Simulation summary

1. diamond cubic Si [Fd-3m], Cd_i defect, net spin 1 μB at charge +1 and 0 μB at charge 0, in a metastable form at charge 0: HISS (remark: one charge is never the lowest (negative U); such barriers missed their lab check, and real ones can be far lower) Marcus capture barrier (electron capture at charge +1) 1.66 eV
2. m-HfO2, H_i-H_i complex, net spin 1 μB at charge -1 and 0 μB at charge -2, in a metastable form at charge -1: r2SCAN (remark: one charge is never the lowest (negative U); it has rearranged away from the named sites; the pair isn't bound at some charges; other motions may carry the capture; the carrier moves to other atoms on the way, and a lower barrier may exist; the host also self-traps holes; such barriers missed their lab check, and real ones can be far lower) Marcus capture barrier (hole capture at charge -2) 0.04 eV
3. w-AlN, Ge_N defect, net spin 2 μB at charge +1 and 1 μB at charge 0: DD-r2SCAN (remark: the carrier changes its orbital on the way; such barriers missed their lab check, and real ones can be far lower) Marcus capture barrier (hole capture at charge 0) 1.22 eV
4. beta-Si3N4 [P63/m], Si on N's site next to a vacancy of N, on the N site with 3 Si neighbours at a mean 1.73 Å and the N site with 3 Si neighbours at a mean 1.74 Å, net spin 0 μB at charge +2 and 1 μB at charge +1, in a metastable form at charge +1: HSE06 (remark: such barriers missed their lab check, and real ones can be far lower) Marcus capture barrier (electron capture at charge +2) 1.06 eV, classical capture barrier from the configuration-coordinate curves (hole capture at charge +1) 1.20 eV, Marcus capture barrier (hole capture at charge +1) 0.94 eV
5. wurtzite GaN [P63mc], Mn_Ga-Va_Ga complex, net spin 5 μB at charge 0 and 4 μB at charge -1: HSE06 (remark: the spin is unsure; the carrier changes its orbital on the way; such barriers missed their lab check, and real ones can be far lower) Marcus capture barrier (electron capture at charge 0) 0.74 eV
6. alpha-Al2O3 [R-3c], interstitial Rh, net spin 1 μB at charge 0 and 0 μB at charge -1: DD-r2SCAN (remark: one vibration describes it poorly; other motions may carry the capture; such barriers missed their lab check, and real ones can be far lower) Marcus capture barrier (electron capture at charge 0) 0.10 eV
7. α-quartz SiO2, Va_Si defect, net spin 0 μB at charge 0 and 1 μB at charge -1, in a metastable form at charge 0: HISS (remark: may be a broken-symmetry spin state; one charge is never the lowest (negative U); other motions may carry the capture; one vibration describes it poorly; the carrier changes its orbital on the way; such barriers missed their lab check, and real ones can be far lower) Marcus capture barrier (electron capture at charge 0) 1.12 eV
8. 4H-SiC [P63mc], Au_i defect, net spin 0 μB at charge +1 and 1 μB at charge 0, in a metastable form at charge +1: r2SCAN (remark: one charge is never the lowest (negative U); such barriers missed their lab check, and real ones can be far lower) Marcus capture barrier (electron capture at charge +1) 0.07 eV, classical capture barrier from the configuration-coordinate curves (hole capture at charge 0) 0.76 eV, Marcus capture barrier (hole capture at charge 0) 0.28 eV
9. InGaZnO4 [P2/m], Va_O-Va_Zn complex, with its cations ordered, on the O site with 2 Ga + 2 Zn neighbours at a mean 1.99 Å, net spin 1 μB at charge +1 and 0 μB at charge 0: r2SCAN (remark: one charge is never the lowest (negative U); from an extrapolated curve; such barriers missed their lab check, and real ones can be far lower) Marcus capture barrier (electron capture at charge +1) 1.22 eV, classical capture barrier from the configuration-coordinate curves (hole capture at charge 0) 0.09 eV, Marcus capture barrier (hole capture at charge 0) 0.10 eV
10. cubic In2O3, O_i defect, net spin 0 μB at charge +2 and 1 μB at charge +1, in a metastable form at charge +2: HISS (remark: a lower electronic state was found; one vibration describes it poorly; from an extrapolated curve; such barriers missed their lab check, and real ones can be far lower) Marcus capture barrier (electron capture at charge +2) 0.08 eV
11. zinc-blende SiGe, Va_Si defect, an ordered alloy, net spin 2 μB at charge -2 and 1 μB at charge -3: r2SCAN (remark: the spin is unsure; one charge would lose its carrier to a band; the carrier changes its orbital on the way; such barriers missed their lab check, and real ones can be far lower) Marcus capture barrier (electron capture at charge -2) 0.12 eV, Marcus capture barrier (hole capture at charge -3) 2.25 eV
12. β-Ga2O3, Va_O defect, on the O site with 3 Ga neighbours at a mean 1.87 Å, net spin 1 μB at charge +1 and 0 μB at charge 0, in a metastable form at charge +1: DD-r2SCAN (remark: one charge is never the lowest (negative U); such barriers missed their lab check, and real ones can be far lower) Marcus capture barrier (electron capture at charge +1) 0.30 eV